First-principles data

With transition-state theory on optB88-vdW//r²SCAN+rVV10, we obtain for the reaction O-H* + HfI4 → O-HfI3* + HI at a full inhibitor layer of bis(dimethylamino)dimethylsilane (bound by SiMe2(NMe2)2 + H* → SiC4H12N* + C2H7N; 2.1 per nm²), less one molecule per cell, on a-SiO2 (4.1 OH/nm²) (in-plane cell area 1.45 nm², pressure of the gas 10 Pa) (remark: not checked against measurements; an unconfirmed saddle; one patch of a glass that a learned potential made; the reference layer relaxed to a lower form; the separated products may be too high; the slab has a lower form; with estimated vibrations) a log10 of net reaction events per site per second at 150 °C, disregarding competing reactions of 3.4, a log10 of net reaction events per site per second at 250 °C, disregarding competing reactions of 2.6 and a log10 of net reaction events per site per second at 350 °C, disregarding competing reactions of 1.9. With transition-state theory on optB88-vdW//r²SCAN+rVV10, we obtain for the reaction N-H* + HfCp(NMe2)3 → N-Hf(C5H5)(NMe2)2* + HNMe2 (HfCp(NMe2)3 = (cyclopentadienyl)tris(dimethylamido)hafnium) at a full inhibitor layer of butanal (bound by butanal → C4H8O*; 0.9 per nm²) on amorphous Si3N4 with 4.3×10¹⁴ cm⁻² NH2 and 4.3×10¹⁴ cm⁻² NH (in-plane cell area 1.16 nm², pressure of the gas 10 Pa) (remark: not checked against measurements; its edge-sharing tetrahedra may be unusually reactive; one patch of a glass that a learned potential made; the slab has a lower form; with estimated vibrations) a log10 of net reaction events per site per second at 150 °C, disregarding competing reactions of 2.3, a log10 of net reaction events per site per second at 250 °C, disregarding competing reactions of 1.4 and a log10 of net reaction events per site per second at 350 °C, disregarding competing reactions of 0.5. Calculations on the reaction O-H* + AlMe2(OiPr) → O-AlMe2* + iPrOH (AlMe2(OiPr) = isopropoxodimethylaluminium) at a full inhibitor layer of acetic acid (bound by AcOH + OH* → C2H3O2* + H2O; 5.4 per nm²) on amorphous Al2O3 with 7.2 OH per nm² (1.11 nm² cell, gas at 10 Pa) with transition-state theory on HSE06-D3(BJ)//r²SCAN+rVV10 (remark: not checked against measurements; one patch of a glass that a learned potential made; the reference layer relaxed to a lower form; the slab has a lower form; with estimated vibrations) yield a log10 of net reaction events per site per second at 150 °C, disregarding competing reactions of -18.3, a log10 of net reaction events per site per second at 250 °C, disregarding competing reactions of -15.9 and a log10 of net reaction events per site per second at 350 °C, disregarding competing reactions of -14.2.